{"formula": "Cl-terminated Si(100)-(2×1) (one Cl per dimer atom)", "case": "N atom (bonded to 2 Si of the surface) of reacted NF3 (split into N (on Si) and 3 × F (on Si)), areal coverage of 0.85 per square nanometer", "xc": "PBEsol ΔSCF on r2SCAN+rVV10 geometries", "remark": "other products may be lower", "N 1s XPS peak position on a binding-energy scale zeroed at the adsorbate-free surface's vacuum level and calibrated with one measured line [eV]": 401.43}
{"formula": "(0001) face of beta-Si₃N₄ bearing 6.0 NH₂ and 6.0 NH species per square nanometre", "case": "surface N atom (bonded to H and Si, and to B of the adsorbate; donating an H bond to N; level with the adsorbate-free surface's top heavy atom) beside the adsorbed product of the step N-H* + BCl3 → N-BCl2* + HCl, areal coverage of 0.67 per square nanometer", "xc": "r2SCAN ΔSCF on r2SCAN+rVV10 geometries", "remark": "its lab check passed, but had no case like this; the product may have lower forms", "N 1s XPS peak position on a binding-energy scale zeroed at the adsorbate-free surface's vacuum level and calibrated with one measured line [eV]": 401.97, "N 1s relative binding energy (substrate line set to zero) [eV]": 1.55, "ΔBE_initial(N 1s) vs. substrate peak [eV]": 1.07, "N 1s XPS shift due to final-state effects, measured from the substrate's own peak [eV]": 0.48}
{"formula": "bare AlN(10-10)", "case": "surface N atom (bonded to 3 Al, and to Si of the adsorbate; 0.2 Å above the adsorbate-free surface's top heavy atom) beside reacted SiCl4 (split into Cl3Si (on Al and N) and Cl (on Al)), coverage 1.08 per nm²", "xc": "r2SCAN ΔSCF on r2SCAN+rVV10 geometries", "remark": "its lab check passed, but had no case like this; other products may be lower", "N 1s XPS peak position on a binding-energy scale zeroed at the adsorbate-free surface's vacuum level and calibrated with one measured line [eV]": 402.63, "N 1s relative binding energy (substrate line set to zero) [eV]": 1.52, "ΔBE_initial(N 1s) vs. substrate peak [eV]": 1.39, "N 1s XPS shift due to final-state effects, measured from the substrate's own peak [eV]": 0.13}
{"formula": "bare NiSi(010), in the setting Pnma, whose b is the shortest axis", "case": "N atom (bonded to N, and to Si and Ni of the surface) of intact adsorbed N2O, coverage 0.89 per nm²", "xc": "PBEsol ΔSCF on r2SCAN+rVV10 geometries", "remark": "its lab check passed, but had no case like this; the thin slab distorts; the surface is metastable, as it has a lower form; at best metastable, as a reacted form is lower; a bond of the surface opens", "binding energy Eb of the nitrogen 1s level with respect to the Fermi energy after calibration to one experimental line [eV]": 397.98}
{"formula": "amorphous HfO₂ with a surface OH density of 6.7 nm⁻²", "case": "N atom (bonded to H and 2 C; donating an H bond to O) of intact adsorbed imidazole, areal coverage of 0.84 per square nanometer", "xc": "PBEsol ΔSCF on r2SCAN+rVV10 geometries", "remark": "its lab check passed, but had no case like this; one small patch, and a learned potential made the glass", "N 1s XPS peak position on a binding-energy scale zeroed at the adsorbate-free surface's vacuum level and calibrated with one measured line [eV]": 405.80}
{"formula": "clean TiN(100) surface", "case": "surface N atom (bonded to 5 Ti, and to Si of the adsorbate; 0.3 Å above the adsorbate-free surface's top heavy atom) beside the adsorbed product of the step SiMe3Cl → SiMe3* + Cl*, areal coverage of 0.86 per square nanometer", "xc": "r2SCAN ΔSCF on r2SCAN+rVV10 geometries", "remark": "its lab check passed, but had no case like this; the product may have lower forms", "binding energy Eb of the nitrogen 1s level with respect to the Fermi energy after calibration to one experimental line [eV]": 397.58, "N 1s relative binding energy (substrate line set to zero) [eV]": 0.36, "ΔBE_initial(N 1s) vs. substrate peak [eV]": 0.06, "N 1s XPS shift due to final-state effects, measured from the substrate's own peak [eV]": 0.30}
{"formula": "clean W(110) surface", "case": "N atom (bonded to H and 2 Si, and to W of the surface) of intact adsorbed SiMe3(NHSiMe3), areal coverage of 0.88 per square nanometer", "xc": "PBEsol ΔSCF on r2SCAN+rVV10 geometries", "remark": "its lab check passed, but had no case like this; at best metastable, as a reacted form is lower", "binding energy Eb of the nitrogen 1s level with respect to the Fermi energy after calibration to one experimental line [eV]": 398.55}
{"formula": "clean NiAl(110) surface", "case": "N atom (bonded to 2 C and Si) of intact adsorbed SiH3(NiPr2), areal coverage of 1.08 per square nanometer", "xc": "RPBE ΔSCF on r2SCAN+rVV10 geometries", "remark": "its lab check passed, but had no case like this; partly dissociated, with a bond stretched by over 18%", "binding energy Eb of the nitrogen 1s level with respect to the Fermi energy after calibration to one experimental line [eV]": 398.08}
{"formula": "clean Mo(110) surface", "case": "N atom (in C2H6N; bonded to 2 C, and to 2 Mo of the surface) of reacted Ta(NMe2)5 (split into C8H24N4Ta (on Mo) and C2H6N (on Mo)), areal coverage of 0.89 per square nanometer", "xc": "r2SCAN ΔSCF on r2SCAN+rVV10 geometries", "remark": "its lab check passed, but had no case like this; other products may be lower", "binding energy Eb of the nitrogen 1s level with respect to the Fermi energy after calibration to one experimental line [eV]": 398.48}
{"formula": "TaN(001)/m-HfO₂(001)/TaN(001) MIM structure", "case": "N atom (bonded to 1 Hf at 2.20 Å and 5 Ta at 2.25 to 2.40 Å; in the electrode's outer plane) in a stack", "xc": "LAK ΔSCF on r2SCAN geometries", "remark": "atoms' shifts narrowly missed their lab check; one small model of the interface; the stack has a lower, rebuilt form", "binding energy of the nitrogen 1s core level from the Fermi energy, calibrated using one experimental line [eV]": 397.88, "N 1s BE shift vs. the electrode-interior average [eV]": 0.24}
{"formula": "α-cristobalite SiO₂ (101) with silanol number αOH = 4.9 nm⁻² (single silanols)", "case": "N atom (in F4H2NW; bonded to 2 H and W) of the adsorbed product of the step O-WF5* + NH3 → O-WF4(NH2)* + HF (earlier: WF6 binds at O-H and loses F as HF), areal coverage of 0.61 per square nanometer", "xc": "r2SCAN ΔSCF on r2SCAN+rVV10 geometries", "remark": "its lab check passed, but had no case like this; the product may have lower forms", "N 1s XPS peak position on a binding-energy scale zeroed at the adsorbate-free surface's vacuum level and calibrated with one measured line [eV]": 404.68}
{"formula": "clean RuAl(110) surface", "case": "N atom (bonded to H and 2 C, and to Al of the surface) of intact adsorbed pyrrole, areal coverage of 1.00 per square nanometer", "xc": "PBEsol ΔSCF on r2SCAN+rVV10 geometries", "remark": "its lab check passed, but had no case like this", "binding energy Eb of the nitrogen 1s level with respect to the Fermi energy after calibration to one experimental line [eV]": 399.72}
{"formula": "bare, unpassivated (0001) surface of the α polymorph of Al₂O₃", "case": "N atom (in C6H18N3Zr; bonded to 2 C and Zr) of reacted ZrCp(NMe2)3 (split into C6H18N3Zr (on Al and O) and C5H5 (on Al)), areal coverage of 0.73 per square nanometer", "xc": "HSE06 ΔSCF on r2SCAN+rVV10 geometries", "remark": "its lab check passed, but had no case like this; other products may be lower", "N 1s XPS peak position on a binding-energy scale zeroed at the adsorbate-free surface's vacuum level and calibrated with one measured line [eV]": 402.98}
{"formula": "hydroxylated bixbyite Y₂O₃(111) surface with 3.1 bridging OH groups per nm²", "case": "N atom (in C6H6N; bonded to H and C, and to Y of the surface) of the adsorbed product of the step OH* + aniline → NHPh* + H2O, areal coverage of 0.52 per square nanometer", "xc": "r2SCAN ΔSCF on r2SCAN+rVV10 geometries", "remark": "its lab check passed, but had no case like this; the product may have lower forms", "N 1s XPS peak position on a binding-energy scale zeroed at the adsorbate-free surface's vacuum level and calibrated with one measured line [eV]": 401.48}
{"formula": "(2×2)-O/Ru(0001) (0.25 ML, hcp hollow)", "case": "N atom (bonded to 3 C, and to Ru of the surface) of intact adsorbed NMe3, areal coverage of 0.99 per square nanometer", "xc": "r2SCAN ΔSCF on r2SCAN+rVV10 geometries", "remark": "its lab check passed, but had no case like this", "binding energy Eb of the nitrogen 1s level with respect to the Fermi energy after calibration to one experimental line [eV]": 399.75}
{"formula": "bare a-InGaZnO₄ surface", "case": "N atom (bonded to 2 C and Zr, and to Zn of the surface) of intact adsorbed Zr(NMe2)4, areal coverage of 0.86 per square nanometer", "xc": "r2SCAN ΔSCF on r2SCAN+rVV10 geometries", "remark": "its lab check passed, but had no case like this; one small patch, and a learned potential made the glass; partly dissociated, with a bond stretched by over 18%", "N 1s XPS peak position on a binding-energy scale zeroed at the adsorbate-free surface's vacuum level and calibrated with one measured line [eV]": 404.35}